monolayer PbSnSeTe in the SnS structure (Sn, Se above, Pb, Te below), zigzag-polarized form, at the polar phase's lattice by LDA (remark: not checked against measurements) -> ΔE vs. the polar structure 18.03 meV per 4-atom cell
an SnS-type monolayer of SiTe, lowest form kept from a search in a 3×1 cell, on the polar form's lattice, space group P1 by r2SCAN+rVV10 (remark: not checked against measurements; the gap closes away from the polar form, so it's sensitive to the k-mesh; the gap closes, so it's sensitive to the k-mesh; only roughly relaxed, and may have returned to the polar or another known form) -> ΔE vs. the polar structure -58.00 meV per 4-atom cell
1L-SnTe in the SnS-type phase, at -2% strain along the zigzag axis with the other axis held, in a form that is relaxed from a start with the two planes slid opposite ways, and the metals close together between the chalcogens, on the polar form's lattice by PBEsol (remark: not checked against measurements; it has no polar well) -> ΔE vs. the polar structure 203.12 meV per 4-atom cell
Janus monolayer SnSiSe₂ of SnS type with Si–Se in the top sublayer and Sn–Se in the bottom sublayer, displacement oriented along the diagonal, cell and atoms relaxed by r2SCAN+rVV10 (remark: not checked against measurements; the gap closes away from the polar form, so it's sensitive to the k-mesh) -> ΔE vs. the polar structure 106.72 meV per 4-atom cell
1L-GeSe in the SnS-type phase, at -4% biaxial strain, in a form that is relaxed from a start with the two planes slid opposite ways, and the metals close together between the chalcogens, on the polar form's lattice by r²SCAN (remark: not checked against measurements; the gap closes away from the polar form, so it's sensitive to the k-mesh) -> ΔE vs. the polar structure -74.69 meV per 4-atom cell
Janus monolayer PbGeS₂ of SnS type with Ge–S in the top sublayer and Pb–S in the bottom sublayer, displacement oriented along the diagonal, cell and atoms relaxed by PBEsol (remark: not checked against measurements) -> ΔE vs. the polar structure 17.79 meV per 4-atom cell
an SnS-type monolayer of PbSnS2 (Sn and S above, Pb and S below), in a form with the polar displacement turned along the zigzag axis, on the polar form's lattice by LDA (remark: not checked against measurements) -> ΔE vs. the polar structure 0.68 meV per 4-atom cell
an SnS-type monolayer of SnGeTe2 (Ge and Te above, Sn and Te below), in a form with no polar shift, on its own relaxed lattice by r2SCAN+rVV10 (remark: not checked against measurements) -> ΔE vs. the polar structure 72.63 meV per 4-atom cell
1L-SnSe in the SnS-type phase, at -2% biaxial strain, in a form that is relaxed from a start with the two planes slid opposite ways, and the metals close together between the chalcogens, on the polar form's lattice by PBEsol (remark: not checked against measurements; the gap closes, so it's sensitive to the k-mesh; it has no polar well) -> ΔE vs. the polar structure 307.39 meV per 4-atom cell